First-principles data

thermal ALD of Al3Sc on Al/Sc-terminated Al3Sc(111) from ScBr3, then Al(C2H5)3 (doses: 10 Pa for 2 s then 100 Pa for 10 s, with 5 s purges) was studied in a mean-field microkinetic model on optB88-vdW//rev-vdW-DF2 (worse than guessing on published processes) (remark: this model missed its lab check; the cycles deposit an excess of the co-reactant's metal, with solid Al4C3 favoured; the co-reactant alone keeps depositing its own metal), where its net Al growth per cycle at 100 °C equals 1.2 atoms/nm² and its net Sc growth per cycle at 100 °C equals 0.00 atoms/nm².

Within ωB97M-V/C-PCM//B3LYP-D4 with no outer waters and a literature proton hydration energy, the aqueous half-reaction [Fe(H2O)6]³⁺ + e⁻ ⇌ [Fe(H2O)6]²⁺ (remark: the same calculation in ωB97M-V/SMD missed its lab check) is found to have a standard electrode potential vs SHE of 2.55 V.

Within PBE0-D3(BJ)/SMD//B3LYP-D4 with no outer waters, the aqueous conversion of [Ni(C6H15NO3)(H2O)2]²⁺ (octahedral, triplet, ligand bound by 3 alcohol OH and 1 amine N, protonated at coordinated alcohol O ×3) to [Ni(C6H15NO3)(H2O)3]²⁺ (octahedral, triplet, ligand bound by 2 alcohol OH and 1 amine N, protonated at alcohol O and coordinated alcohol O ×2) (balanced by liquid water; ligand, in any protonation state: triethanolamine) (remark: not checked against measurements) is found to have a standard Gibbs free energy change at 25 °C of 6.4 kJ/mol.

Within r2SCAN+rVV10, WOCl<sub>4</sub> on the 0.25 ML fcc-O (2×2) precovered Ir(111) surface (associative (non-dissociative) adsorption at 0.98 nm⁻²) (remark: not checked against measurements; partly dissociated, with a bond stretched by over 18%; at best metastable, as a reacted form is lower in r2SCAN+rVV10; a bond of the surface opens) is found to have an adsorption energy, negative when adsorption is favourable of -2.70 eV.

Within DD-PBE0, O interstitial in amorphous In-Ga-O (In:Ga = 1:2) (peroxide site, bond lengths at q = 0: O(1)–Ga 1.95 Å, O(1)–In 2.36 Å, O(2)–Ga 1.91 Å, O(2)–In 2.17 Å) (remark: a learned potential made the glass; not checked against measurements, and a related check on crystals missed; a single hole may be bound too weakly; one site in one model; includes a lasting rearrangement of the glass) is found to have a (0/-) level's depth below the conduction band minimum of 1.63 eV, a (-/2-) level's depth below the conduction band minimum of 1.95 eV, a (0/-) level relative to the valence band maximum of 2.21 eV and a (-/2-) level relative to the valence band maximum of 1.89 eV.

The Pd<sub>Si</sub> defect in zinc-blende SiGe (atomically ordered alloy, net magnetization 0 μB/cell (q = 0), 1 μB/cell (q = -1)) was studied in HISS (remark: the same atoms are lower as another defect; the spin is unsure; such values missed their lab check), where its E<sub>rel</sub> (q = 0, from the q = -1 geometry) equals 0.17 eV, its S (q = 0, from the q = -1 geometry) equals 15, its energy of the effective phonon mode at charge 0, 1D configuration coordinate for the 0/-1 transition equals 12 meV, its E<sub>rel</sub> (q = -1, from the q = 0 geometry) equals 0.16 eV, its S (q = -1, from the q = 0 geometry) equals 17 and its energy of the effective phonon mode at charge -1, 1D configuration coordinate for the 0/-1 transition equals 10 meV.

O-for-N substitution in a monoclinic HfO<sub>2</sub>(010) stack with TiN(001) electrodes on both sides (in the electrode, 4.2 Å from interface 2, coordinated by 6 Ti, 9.4×10¹³ cm⁻²) was studied in LAK (remark: one site in one model; not checked against measurements), where its E<sub>f</sub>(E<sub>F</sub>,electrode) relative to molecular O<sub>2</sub> and molecular N<sub>2</sub> equals -1.77 eV.

Within HSE06 on r2SCAN+rVV10 geometries, an unsupported (100) nanosheet comprising 3 cationic layers of orthorhombic Pca21-HfO<sub>2</sub> (polar axis [001], no adsorbates) (remark: not checked against measurements; it may have no barrier to the lower form; only metastable; the k-mesh can miss a band edge) is found to have a VBM depth below the mean vacuum level of the two faces of 7.62 eV, an electron affinity χ (two-surface average) of 2.98 eV and a calculated E<sub>g</sub> (counting any surface states) of 4.7 eV.